{"compound": "InCuHfSe3", "space_group": "P21/m", "method": "PET-OMat-S (machine-learned potential)", "formation energy [eV per atom]": -0.81}
{"compound": "K2ScInO4", "space_group": "P2/m", "system": "N substituting for O (next to 2 In and 1 Sc), 1 in 16", "method": "r2SCAN+rVV10", "remark": "doubtful", "theoretical widest gap near the Fermi level [eV]": 1.872}
{"compound": "orthorhombic WPt5(0 1 0) surface", "space_group": "Cmmm", "system": "11.7 Å thick layer", "method": "r²SCAN", "surface energy [J/m²]": 1.77}
{"compound": "hexagonal MgZnGa", "space_group": "P-6m2", "system": "indium on the zinc site, substituted fraction x = 1/12", "method": "r2SCAN+D3(BJ)", "remark": "doubtful: the cell's symmetry or starting geometry may have kept it from a lower structure", "substitution energy [eV]": 0.32}
{"compound": "orthorhombic Zn3MoN4", "space_group": "Pmn21", "system": "silicon on the nitrogen site (site 2 of 3), substituted fraction x = 1/16", "method": "N12", "net spin moment of the cell [μB]": 1, "largest spin moment on one atom [μB]": 0.160}
{"compound": "monoclinic Ag6ZnGa5", "space_group": "C2/m", "method": "HSE", "density of states within about 0.4 eV of the Fermi level [states/eV per atom]": 0.276}
{"compound": "TiMo3", "system": "(010) slab, film thickness ~9 Å, {110}-oriented with respect to the parent cubic axes, Al in place of the outermost Ti", "method": "HSE12s+SOC", "density of states within about 0.2 eV of the Fermi level [states/eV per atom]": 0.483}
{"compound": "trigonal Ca2Ag6Zn(0001) surface", "space_group": "P-3m1", "system": "12.1 Å thick layer", "method": "r²SCAN", "surface energy [J/m²]": 0.75}
{"compound": "tetragonal MoCoGa(1 0 0) surface", "space_group": "I4mm", "system": "11.0 Å thick layer", "method": "r²SCAN", "theoretical band gap [eV]": 0.00}
{"compound": "monoclinic GeBiSbTe4", "space_group": "P2", "system": "neutral tellurium self-interstitial, 28 atoms per supercell", "method": "HSE", "theoretical gap between filled and empty levels [eV]": 0.000}
{"compound": "hexagonal perovskite BaNiO3(11-20) surface", "system": "11.2 Å thick layer", "method": "vdW-DF2", "ionization potential [eV]": 5.21}
{"compound": "orthorhombic Sc2Cu2Sn(1 0 0) surface", "space_group": "Cmmm", "system": "8.3 Å thick layer", "method": "r²SCAN", "surface energy [J/m²]": 1.66}
{"compound": "trigonal TlCrVI6(11-20) surface", "space_group": "P312", "system": "14.2 Å thick layer", "method": "TASK", "net magnetic moment [μB per atom]": 0.67}
{"compound": "Ti4ZnGeC2", "space_group": "P-6m2", "system": "F substituting for C, 1 in 8", "method": "SevenNet-0 (machine-learned potential)", "substitution energy [eV]": -0.71}
{"compound": "orthorhombic K3Cu2O4", "space_group": "Cmcm", "method": "r2SCAN+D3(BJ)", "theoretical widest gap near the Fermi level [eV]": 0.422, "theoretical gap between filled and empty levels [eV]": 0.166}
{"compound": "tetragonal SrZn2Al2(1 0 0) surface", "space_group": "I4/mmm", "system": "6.3 Å thick layer", "method": "GGA-PBEsol", "surface energy [J/m²]": 1.11}
{"compound": "monoclinic Fe5Mn2Ni5", "space_group": "C2/m", "method": "GGA-PBEsol", "remark": "doubtful", "volume [Å³ per atom]": 10.6}
{"compound": "CrIr7", "space_group": "Fm-3m", "system": "Au substituting for Ir (next to 12 Ir), 1 in 28", "method": "OFR2", "density of states within about 0.4 eV of the Fermi level [states/eV per atom]": 0.821, "spin polarisation near the Fermi level [%]": 15.48, "largest spin moment on one atom [μB]": 2.336}
{"compound": "trigonal TaNbW2Se8", "space_group": "P3m1", "system": "neutral selenium-site vacancy (site 1 of 8), 36 atoms per supercell", "method": "HSE", "density of states within about 0.4 eV of the Fermi level [states/eV per atom]": 0.250}
{"compound": "hcp Sn(0001) surface", "space_group": "P63/mmc", "system": "10.6 Å thick layer", "method": "GGA-PBEsol", "work function [eV]": 4.21, "observed": "Sn (I41/amd): work function 4.39 eV (mean of literature values)"}
{"compound": "rhombohedral Sn3PtS8", "space_group": "R-3m", "method": "DFT-LDA", "theoretical band gap [eV]": 1.08}
{"compound": "monoclinic TaMoSe4", "space_group": "C2/m", "method": "r2SCAN+D3(BJ)", "density of states within about 0.4 eV of the Fermi level [states/eV per atom]": 0.492}
{"compound": "tetragonal MgSc2Ni(1 1 0) surface", "space_group": "P4/mmm", "system": "9.0 Å thick layer", "method": "r²SCAN", "surface energy [J/m²]": 1.22}
{"compound": "rhombohedral Ca2PdAl3", "space_group": "R-3m", "system": "neutral antisite aluminum on the calcium sublattice, 24 atoms per supercell", "method": "HSEsol", "density of states within about 0.4 eV of the Fermi level [states/eV per atom]": 0.382}
{"compound": "Ge13SiC2", "space_group": "P1", "system": "As substituting for Ge (site 2 of 13), 1 in 26", "method": "r2SCAN+rVV10", "theoretical gap between filled and empty levels [eV]": 0.000}
{"compound": "tetragonal NaAgGa2S4", "space_group": "I-4", "system": "neutral antisite sulfur on the silver sublattice, 32 atoms per supercell", "method": "r²SCAN", "mean outward shift of the defect site's first shell of neighbours [Å]": 0.067, "largest shift of a host atom [Å]": 0.402}
{"compound": "trigonal TiTaC2(10-10) surface", "space_group": "P-3m1", "system": "8.9 Å thick layer", "method": "MS-PBEl", "density of states within about 0.2 eV of the Fermi level [states/eV per atom]": 0.285}
{"compound": "hexagonal MnFe(11-20) surface", "space_group": "P-6m2", "system": "8.5 Å thick layer", "method": "GGA-PBEsol", "remark": "doubtful", "mean distance to the nearest neighbour [Å]": 2.377, "distance between the film's outermost nuclei [Å]": 7.473, "shortest distance between two atoms [Å]": 2.343}
{"compound": "tetragonal W4PtCuAl10", "space_group": "I4/mmm", "method": "r²SCAN", "lattice constant a [Å]": 5.368, "lattice constant c [Å]": 16.43}
{"compound": "SrMgAu", "space_group": "Pnma", "system": "(010) surface, 6.7 Å film", "method": "BEEF-vdW", "work function [eV]": 3.25}
{"compound": "orthorhombic Cs2PdS2(0 1 0) surface", "space_group": "Immm", "system": "14.7 Å thick layer", "method": "GGA-PBEsol", "electron affinity [eV]": 2.97}
{"compound": "Nb3In", "space_group": "Pm-3n", "system": "Cr substituting for Nb, 1 in 24", "method": "GGA-PBEsol", "lattice constant a [Å]": 5.247, "mean distance from the doped site to its 14 nearest neighbours [Å]": 3.037, "change in volume per atom [%]": -0.741}